Simulation summary

ScHfTe4 (scandium hafnium telluride) (P2/m, #10); r²SCAN+rVV10; C_abs/V of a small sphere in water (400–700 nm): 21 μm²/μm³; C_abs/V of a small sphere in water (700–1350 nm): 8.4 μm²/μm³
Pt5B2 (C2/c); r²SCAN; C_abs/V of a small sphere in water (400–700 nm): 18 μm²/μm³; C_abs/V of a small sphere in water (700–1350 nm): 5.9 μm²/μm³
Ti2TaGe6 (C222); r²SCAN; C_abs/V of a small sphere in water (400–700 nm): 9.4 μm²/μm³; C_abs/V of a small sphere in water (700–1350 nm): 4.0 μm²/μm³
La-Ag-Au-In compound LaAgAuIn (F-43m, #216); r²SCAN; C_abs/V of a small sphere in water (400–700 nm): 27 μm²/μm³; C_abs/V of a small sphere in water (700–1350 nm): 3.5 μm²/μm³
Zr6Sn2P (P-62m); r²SCAN; C_abs/V of a small sphere in water (400–700 nm): 16 μm²/μm³; C_abs/V of a small sphere in water (700–1350 nm): 4.1 μm²/μm³
Ni3Se4 (nickel selenide) (R-3m, #166); r²SCAN+rVV10; C_abs/V of a small sphere in water (400–700 nm): 24 μm²/μm³; C_abs/V of a small sphere in water (700–1350 nm): 3.8 μm²/μm³
Mg-Pt-Sn compound MgPtSn2 (P21/m, #11); r²SCAN; C_abs/V of a small sphere in water (400–700 nm): 12 μm²/μm³; C_abs/V of a small sphere in water (700–1350 nm): 3.9 μm²/μm³
Ca-Ag-Al compound Ca3Ag8Al (R3m, #160); r²SCAN; C_abs/V of a small sphere in water (400–700 nm): 30 μm²/μm³; C_abs/V of a small sphere in water (700–1350 nm): 3.4 μm²/μm³
La-Pt-Ga compound La3Pt8Ga (R3m, #160); r²SCAN; C_abs/V of a small sphere in water (400–700 nm): 12 μm²/μm³; C_abs/V of a small sphere in water (700–1350 nm): 5.3 μm²/μm³
Cu3AuIn (Imma); r²SCAN; C_abs/V of a small sphere in water (400–700 nm): 24 μm²/μm³; C_abs/V of a small sphere in water (700–1350 nm): 2.6 μm²/μm³
Sc-Ti-Pd compound ScTi2Pd9 (P4/mmm, #123); r²SCAN; C_abs/V of a small sphere in water (400–700 nm): 8.1 μm²/μm³; C_abs/V of a small sphere in water (700–1350 nm): 1.7 μm²/μm³
La-Mg-Pd-Pt compound La2Mg4PdPt (Amm2, #38); r²SCAN; C_abs/V of a small sphere in water (400–700 nm): 21 μm²/μm³; C_abs/V of a small sphere in water (700–1350 nm): 5.4 μm²/μm³
Ca-Ga compound Ca4Ga3 (R-3m, #166); r²SCAN; C_abs/V of a small sphere in water (400–700 nm): 28 μm²/μm³; C_abs/V of a small sphere in water (700–1350 nm): 5.1 μm²/μm³
Ba2InO4 (barium indium oxide) (I4/mmm, #139); r²SCAN; C_abs/V of a small sphere in water (400–700 nm): 11 μm²/μm³; C_abs/V of a small sphere in water (700–1350 nm): 18 μm²/μm³
Na2B29 (sodium boride) (Imm2, #44); r²SCAN; C_abs/V of a small sphere in water (400–700 nm): 6.0 μm²/μm³; C_abs/V of a small sphere in water (700–1350 nm): 5.7 μm²/μm³
La2Pd7Al12 (P-6); r²SCAN; C_abs/V of a small sphere in water (400–700 nm): 15 μm²/μm³; C_abs/V of a small sphere in water (700–1350 nm): 5.3 μm²/μm³
Hf2Ni6Ge (hafnium nickel germanide) (P-3m1, #164); r²SCAN; C_abs/V of a small sphere in water (400–700 nm): 16 μm²/μm³; C_abs/V of a small sphere in water (700–1350 nm): 4.1 μm²/μm³
Mg3Ru5P4 (magnesium ruthenium phosphide) (Pm, #6); r²SCAN; C_abs/V of a small sphere in water (400–700 nm): 12 μm²/μm³; C_abs/V of a small sphere in water (700–1350 nm): 4.9 μm²/μm³
Ni-Pt-Cu-Ga compound NiPtCuGa (Pmmm, #47); r²SCAN; C_abs/V of a small sphere in water (400–700 nm): 15 μm²/μm³; C_abs/V of a small sphere in water (700–1350 nm): 3.8 μm²/μm³
ScCr2B2 (I4/mmm); r²SCAN; C_abs/V of a small sphere in water (400–700 nm): 9.5 μm²/μm³; C_abs/V of a small sphere in water (700–1350 nm): 4.0 μm²/μm³
Nb2CuAs (P21/m); r²SCAN; C_abs/V of a small sphere in water (400–700 nm): 12 μm²/μm³; C_abs/V of a small sphere in water (700–1350 nm): 4.5 μm²/μm³
Pd2CuIn (P4/mmm); r²SCAN; C_abs/V of a small sphere in water (400–700 nm): 21 μm²/μm³; C_abs/V of a small sphere in water (700–1350 nm): 4.4 μm²/μm³
Sc2TiPtN (P4/mmm); r²SCAN; C_abs/V of a small sphere in water (400–700 nm): 15 μm²/μm³; C_abs/V of a small sphere in water (700–1350 nm): 8.1 μm²/μm³
La4SnBiSe2 (lanthanum tin bismuth selenide) (P2/m, #10); r²SCAN+rVV10; C_abs/V of a small sphere in water (400–700 nm): 14 μm²/μm³; C_abs/V of a small sphere in water (700–1350 nm): 7.0 μm²/μm³